Simulation summary

clean stepped Si(001)-2×1 with rebonded SB steps, reaction Si3H8(g) → SiH(SiH3)2* + H* (dissociative adsorption) at the two atoms of the upper terrace's last dimer (bare Si and bare Si), A = 4.73 nm² per surface cell | transition-state theory on RPBE//r2SCAN+rVV10 (remark: r2SCAN+rVV10 missed its lab check on barriers; the steps were kept buckled, though a level form with spins is lower in some methods) | log10 of the rate of crossing the barrier in s⁻¹ (from the gas at 1 Torr, per free site, 400 °C): -1.3 | log10 of the rate of crossing the barrier in s⁻¹ (from the gas at 1 Torr, per free site, 600 °C): -0.8 | log10 of the rate of crossing the barrier in s⁻¹ (from the gas at 1 Torr, per free site, 800 °C): -0.4 | log10 of the rate of crossing the barrier in s⁻¹ (from the gas at 1 Torr, per free site, 1000 °C): -0.2
α-cristobalite SiO₂(101) with a surface F concentration of 4.9 × 10¹⁴ atoms/cm², etch step (*O)SiF3 + FNO(g) → *ONO + SiF4(g) (FNO breaking the last Si-O back bond; once the site has reacted with 2 HF), simulation cell of 1.63 nm² | transition-state theory on HSE06-D3(BJ)//r2SCAN+rVV10 with a CCSD(T) cluster correction (remark: r2SCAN+rVV10 missed its lab check on barriers; a lower path may exist) | log10 of the rate of crossing the barrier in s⁻¹ (from the gas at 1 Torr, per free site, 25 °C): -5.9 | log10 of the rate of crossing the barrier in s⁻¹ (from the gas at 1 Torr, per free site, 250 °C): -3.2 | log10 of the rate of crossing the barrier in s⁻¹ (from the gas at 1 Torr, per free site, 600 °C): -1.6 | log10 of the rate constant of crossing the barrier in s⁻¹ (from the adsorbed state, 25 °C): -1.6 | log10 of the rate constant of crossing the barrier in s⁻¹ (from the adsorbed state, 250 °C): 3.7 | log10 of the rate constant of crossing the barrier in s⁻¹ (from the adsorbed state, 600 °C): 6.6